DFT (r2SCAN) run on Ca3Mg2In4 (space group C2/m) finished: second-order elastic constant C46 = -2.0 GPa
DFT (r2SCAN) run on Cr3NiP4 (space group Pm) finished: second-order elastic constant C44 = 100 GPa, second-order elastic constant C55 = 125 GPa, second-order elastic constant C66 = 131 GPa, second-order elastic constant C15 = -4.1 GPa, second-order elastic constant C25 = -1.5 GPa, second-order elastic constant C35 = -0.5 GPa